First-principles data

Q: What does HSE06 give for a defect pair of a Zr substitutional on Hf and a La substitutional on Hf in ferroelectric orthorhombic hafnium oxide (charge 0, spin 1/2, about C1 symmetry, nucleus: Hf with 7 O at 2.01 to 2.32 Å, 2.09 Å from the atom with the most spin) (remark: a lower, rearranged state exists; the electron may be partly the host's own; the isotropic part lacks core polarization)?
A: The ¹⁷⁷Hf isotropic hyperfine parameter a_iso is -24.4 MHz and the ¹⁷⁷Hf anisotropic hyperfine parameter b (A∥ = a + 2b) is -1.04 MHz.

Task: estimate the HSE06 result for a defect pair of a Si substitutional on Hf and an Al substitutional on Zr in HZO (HfZrO₄) [Pc] (polar orthorhombic phase, Hf and Zr in alternate (001) planes, charge 0, spin 1/2, about C1 symmetry, nucleus: Hf with 7 O at 2.00 to 2.74 Å, 2.74 Å from the atom with the most spin) (remark: a lower, rearranged state exists; the isotropic part lacks core polarization).
Answer: ¹⁷⁷Hf isotropic hyperfine parameter a_iso -4.90 MHz and ¹⁷⁷Hf anisotropic hyperfine parameter b (A∥ = a + 2b) 0.16 MHz

Q: What does r2SCAN on HSE06 geometries give for a Sc substitutional on Hf in hafnium silicate (HfSiO₄) [I4₁/amd] (charge +1, spin 1, about C1 symmetry, nucleus: Hf with 8 O at 2.06 to 2.28 Å, 4.07 Å from the atom with the most spin) (remark: a lower, rearranged state exists; the isotropic part lacks core polarization)?
A: The ¹⁷⁷Hf isotropic hyperfine parameter a_iso is -8.17 MHz and the ¹⁷⁷Hf anisotropic hyperfine parameter b (A∥ = a + 2b) is -0.29 MHz.